compound & system & functional & remark & abs(E$_{vac}$(top face) − E$_{vac}$(bottom face)) [eV] & ionization energy shift with respect to the bare film (referenced to the bulk band edge, average of both faces) [eV] \\
\hline
unsupported 4-cation-layer slab model of the brookite TiO$_2$ (210) surface & reference cell for hkl: 9.2 × 5.4 × 5.1 Å, adsorbate loading per face: 4 H$_2$O per 73 Å² & r2SCAN+rVV10 & not checked against measurements; sensitive to the arrangement of H & 0.38 & -0.33 \\